Computed values

When W3Mo2Si10 (Fmmm) (+3% uniaxial strain along [100]) is calculated with GGA-PBEsol, the maximum distance from Mo to its first-shell neighbors is 2.661 Å and the average lateral strain is -0.369 %.

We ran r²SCAN on Ti2MoPtSi4 (Pm) (+1% biaxial strain in the (001) plane) and found that its maximum distance from Mo to its first-shell neighbors is 2.769 Å and its strain perpendicular to the (001) plane is -1.434 %.

When WMo intermetallic (Cmmm, No. 65) is calculated with LDA, the maximum distance from Mo to its first-shell neighbors is 2.713 Å.

We ran GGA-PBE on vanadium tantalum molybdenum oxide (V2TaMoO8) (Cmmm, No. 65) (uniaxially strained by -1.5% along [100]) and found that its maximum distance from Mo to its first-shell neighbors is 2.032 Å and its average lateral strain is 0.416 %.

We ran PBE+D3(BJ) on W2Mo2S5Se3 (Pm, No. 6) (uniaxially strained by -1.2% along [100]) and found that its maximum distance from Mo to its first-shell neighbors is 2.527 Å and its average lateral strain is 0.217 %.

When TaW2Mo (P2/m) (-2% uniaxial strain along [010]) is calculated with GGA-PBEsol, the maximum distance from Mo to its first-shell neighbors is 2.776 Å and the average lateral strain is 0.655 %.

When tin tungsten molybdenum selenide (Sn2WMoSe8) (Imm2, No. 44) (uniaxially strained by -2.4% along [001]) is calculated with r²SCAN+rVV10, the maximum distance from Mo to its first-shell neighbors is 2.590 Å and the average lateral strain is 0.688 %.

When tungsten molybdenum silicide (WMo2Si6) (C222, No. 21) (biaxial ε∥ = -3%, (001) plane) is calculated with GGA-PBE, the maximum distance from Mo to its first-shell neighbors is 2.608 Å and the strain perpendicular to the (001) plane is 2.001 %.

When MoSeS (C2/m, No. 12) (biaxial ε∥ = +1%, (100) plane) is calculated with PBE+D3(BJ), the maximum distance from Mo to its first-shell neighbors is 2.538 Å and the strain perpendicular to the (100) plane is -0.380 %.

We ran GGA-PBE on Zr4Ti2NbMoSi8 (Cm, No. 8) (uniaxially strained by -1.6% along [010]) and found that its maximum distance from Mo to its first-shell neighbors is 2.809 Å and its average lateral strain is 0.515 %.

When niobium molybdenum nitride (NbMoN2) (Imm2, No. 44) is calculated with r²SCAN, the maximum distance from Mo to its first-shell neighbors is 2.211 Å.

We ran r²SCAN+D3(BJ) on Mo4Se3S5 (Cm) (-1.2% biaxial strain in the (100) plane) and found that its maximum distance from Mo to its first-shell neighbors is 2.522 Å and its strain perpendicular to the (100) plane is 0.500 %.

We ran GGA-PBEsol on tungsten molybdenum silicide (WMoSi4) (C2/m, No. 12) (uniaxially strained by +1.5% along [001]) and found that its maximum distance from Mo to its first-shell neighbors is 2.614 Å and its average lateral strain is -0.291 %.

When tungsten molybdenum silicide (W2MoSi6) (C222, No. 21) (biaxial ε∥ = +1%, (100) plane) is calculated with GGA-PBEsol, the maximum distance from Mo to its first-shell neighbors is 2.700 Å and the strain perpendicular to the (100) plane is -0.486 %.

We ran GGA-PBE on Ti3MoN2 (Imm2) (-2% biaxial strain in the (001) plane) and found that its maximum distance from Mo to its first-shell neighbors is 2.079 Å and its strain perpendicular to the (001) plane is 1.629 %.

We ran GGA-PBEsol on molybdenum boride (Mo5B6) (Cmmm, No. 65) (biaxial ε∥ = -1.5%, (001) plane) and found that its maximum distance from Mo to its first-shell neighbors is 2.461 Å and its strain perpendicular to the (001) plane is 1.334 %.

We ran GGA-PBE on titanium molybdenum nitride (TiMo3N2) (Imm2, No. 44) (biaxial ε∥ = +2%, (001) plane) and found that its maximum distance from Mo to its first-shell neighbors is 2.181 Å and its strain perpendicular to the (001) plane is -1.487 %.

We ran GGA-PBEsol on molybdenum platinum silicide (MoPt2Si3) (Pmc2_1, No. 26) (biaxial ε∥ = +1%, (001) plane) and found that its maximum distance from Mo to its first-shell neighbors is 2.940 Å and its strain perpendicular to the (001) plane is -0.634 %.

We ran PBE+D3(BJ) on tungsten molybdenum selenide (W3MoSe8) (Pmm2, No. 25) (biaxial ε∥ = -2%, (010) plane) and found that its maximum distance from Mo to its first-shell neighbors is 2.518 Å and its strain perpendicular to the (010) plane is 0.794 %.

When WMoIrPt intermetallic (Pmm2, No. 25) (uniaxially strained by -2% along [001]) is calculated with r²SCAN, the maximum distance from Mo to its first-shell neighbors is 2.770 Å and the average lateral strain is 0.477 %.

We ran GGA-PBEsol on MoGa4 intermetallic (Immm, No. 71) (at a pressure of 2 GPa) and found that its maximum distance from Mo to its first-shell neighbors is 2.815 Å and its volume change is -1.695 %.

We ran GGA-PBEsol on ZrMoO6 (Pmm2) (-1% biaxial strain in the (100) plane) and found that its maximum distance from Mo to its first-shell neighbors is 1.947 Å and its strain perpendicular to the (100) plane is 0.184 %.

We ran r²SCAN+D3(BJ) on Mo3ReS8 (Pmm2) (-2% biaxial strain in the (010) plane) and found that its maximum distance from Mo to its first-shell neighbors is 2.429 Å and its strain perpendicular to the (010) plane is 1.062 %.

When tantalum tungsten molybdenum selenide (TaW2MoSe8) (Pmm2, No. 25) (biaxial ε∥ = -2%, (010) plane) is calculated with PBE+D3(BJ), the maximum distance from Mo to its first-shell neighbors is 2.528 Å and the strain perpendicular to the (010) plane is 0.778 %.

When W2MoGeSi5 (Cm, No. 8) (biaxial ε∥ = +1%, (100) plane) is calculated with r²SCAN, the maximum distance from Mo to its first-shell neighbors is 2.658 Å and the strain perpendicular to the (100) plane is -0.324 %.

When W3Mo2 intermetallic (Fmmm, No. 69) (biaxial ε∥ = -3.6%, (100) plane) is calculated with GGA-PBEsol, the maximum distance from Mo to its first-shell neighbors is 2.689 Å and the strain perpendicular to the (100) plane is 3.088 %.

We ran GGA-PBE on hafnium tungsten molybdenum nitride (HfW3Mo2N6) (C2/m, No. 12) (biaxial ε∥ = -1.2%, (001) plane) and found that its maximum distance from Mo to its first-shell neighbors is 2.264 Å and its strain perpendicular to the (001) plane is 0.656 %.

We ran GGA-PBE on W5Mo intermetallic (Cmmm, No. 65) (uniaxially strained by -3% along [100]) and found that its maximum distance from Mo to its first-shell neighbors is 2.747 Å and its average lateral strain is 0.872 %.

We ran r²SCAN on tantalum vanadium molybdenum oxide (TaVMoO8) (Cm, No. 8) (biaxial ε∥ = -1.5%, (100) plane) and found that its maximum distance from Mo to its first-shell neighbors is 2.170 Å and its strain perpendicular to the (100) plane is 1.118 %.

We ran GGA-PBE on WMoSiN (Pmm2, No. 25) (uniaxially strained by +2% along [010]) and found that its maximum distance from Mo to its first-shell neighbors is 2.191 Å and its average lateral strain is -0.525 %.

We ran GGA-PBEsol on Nb2Mo5 (Fmmm) (-2% uniaxial strain along [100]) and found that its maximum distance from Mo to its first-shell neighbors is 3.220 Å and its average lateral strain is 0.542 %.

When titanium molybdenum silicide (TiMoSi4) (Amm2, No. 38) (biaxial ε∥ = +2.4%, (100) plane) is calculated with GGA-PBEsol, the maximum distance from Mo to its first-shell neighbors is 2.995 Å and the strain perpendicular to the (100) plane is -2.170 %.